{"compound": "an extra Cu atom in organosilicate glass (SiCOH) with one methyl group to three Si", "system": "mean over cells' lowest sites", "method": "PBEsol on r2SCAN geometries", "remark": "not checked against measurements; the glass is a bond-switching model", "(1-/1+) defect level above the top of the valence band [eV]": 3.80}
{"compound": "amorphous InGaO_x (In/Ga = 2/1)", "system": "O atom (bonded to 4 In at 2.05 to 2.43 Å), quenched sample no. 2, free of defects", "method": "r2SCAN with semicore states", "remark": "such values missed their lab check; a learned potential made the glass", "¹⁷O quadrupolar coupling constant C_Q [MHz]": -3.16}
{"compound": "threefold-coordinated N with a dangling bond (bonded to three Ga) near SiO2/GaN interfaces on polar GaN faces", "system": "0.8 Å into the GaN from interface 2, the N face, (000-1), of GaN against SiO2, total charge 0, reaction: N• + H2 → N-H + H", "method": "r2SCAN + transition-state theory with a kT/h prefactor", "remark": "one path at one site in one model; not checked against measurements", "zero-point-corrected log10 of the reverse reaction rate in s⁻¹ at 125 °C": 5.3, "zero-point-corrected log10 of the reverse reaction rate in s⁻¹ at 400 °C": 8.6}
{"compound": "amorphous SiO2 with 4.1 OH groups/nm²", "system": "Cl atom (in Cl2Zr; bonded to Zr; one of 2 alike) of the adsorbed product of the step O-H* + O-ZrCl3* → (O)2ZrCl2* + HCl (earlier: ZrCl4 binds at O-H and loses Cl as HCl), surface coverage 0.69 nm⁻²", "method": "HSE06 ΔSCF on r2SCAN+rVV10 geometries", "remark": "not checked against measurements; one small patch, and a learned potential made the glass; the surface is metastable, as it has a lower form; the product may have lower forms", "chemical shift ΔEb of the chlorine 2p3/2 binding energy relative to chlorine bonded to zirconium in ZrCl4 vapour [eV]": -0.78}
{"compound": "Si(100)-(2×1), with one F on each dimer atom", "system": "etch step (*Si)2SiF2 + HCl(g) → (*Si)SiClF2 + *SiH (HCl breaking the Si-Si back bond; once the site has reacted with 1 F2), 1.18 nm² cell", "method": "r2SCAN+rVV10", "remark": "its k-points omit Γ, so the gap may be too wide", "computed electronic band gap of the thin slab prior to the step, with surface states included [eV]": 1.45, "computed thin-slab band gap including surface states at the transition state [eV]": 1.27, "computed electronic band gap of the product-adsorbed thin slab, with surface states included [eV]": 1.57}
{"compound": "the reaction BHF2* → BF2* + H* on Mo(110)", "method": "rev-vdW-DF2", "remark": "this method missed its lab check", "reaction barrier measured from the adsorbed reactant [eV]": 0.19, "transition-state energy referenced to the vapour-phase reactant [eV]": -0.97}
{"compound": "diffusion of the Si self-interstitial in bulk C11b WSi2", "method": "r2SCAN meta-GGA", "remark": "not checked against measurements", "diffusion barrier [eV]": 0.44}
{"compound": "glassy HfO2", "system": "reaction Hf-O + HF → Hf-F + H-O of one molecule with one Hf-O bond, one representative bond, d(Hf–O) = 2.01 Å, forming ∠Hf–O–Hf = 104° and 137°, attacked Hf bound to 5 O, leaving O to 3 Hf", "method": "r2SCAN+rVV10", "remark": "this method missed its lab check on reaction energies; a learned potential made the glass; other bonds change too; the search is unsure in glasses with a metal; the molecule splits at another bond first; the attacked bond doesn't fully break", "Gibbs energy of reaction ΔrG (25 °C, all partial pressures 1 bar) [eV]": 0.30, "Gibbs energy of reaction ΔrG (400 °C, all partial pressures 1 bar) [eV]": 0.90, "Gibbs energy of reaction ΔrG (900 °C, all partial pressures 1 bar) [eV]": 1.67}
{"compound": "free pair of neutral boron and cesium atoms", "system": "lowest-energy electronic solution found, vs. two non-interacting atoms", "method": "scalar-relativistic CCSD(T)", "remark": "not checked against measurements", "interaction energy at a separation of 2 Å [eV]": 1.087, "interaction energy at a separation of 2.2 Å [eV]": 0.052, "interaction energy at a separation of 2.4 Å [eV]": -0.502}
{"compound": "monoclinic (P21/c) Hf0.5Zr0.5O2 with Sr on 3.12% of the cation sites and compensating vacancies on 1.56% of the O sites", "system": "stress-free, one quasi-random Zr16Hf15SrO63 cell", "method": "DFT-LDA", "remark": "not checked against measurements", "ΔE relative to the polar Pca2_1 phase [meV per formula unit]": -29.7}
{"compound": "non-crystalline Ga2O3", "system": "O atom (neighbours Ga at 1.97 Å (which has 4 O), Ga at 2.00 Å (5 O), Ga at 2.03 Å (5 O), Ga at 2.24 Å (5 O)), quenched sample no. 2, free of defects", "method": "HSE06 ΔSCF on r2SCAN geometries", "remark": "not checked against measurements; a learned potential made the glass", "O 1s binding energy relative to the average for oxygen in the defect-free film [eV]": 0.34}
{"compound": "first transition state in the aqueous cleavage of the Si-Si bond of Si(OH)-Si under the dimer of a nine-atom cage cut from Si(100) and capped with H (a cluster model of silicon) by F⁻", "system": "3 further explicit waters, etchant at 1 mol/L, associative path; at this point: Si-F forms", "method": "ωB97M-V/SMD//B3LYP-D4", "Si-Si Wiberg bond order (bond to the leaving group)": 0.85, "IAO partial charge of the central Si [e]": 0.72, "leaving-silicon IAO charge [e]": 0.10, "forming-bond Si–F Wiberg index": 0.20}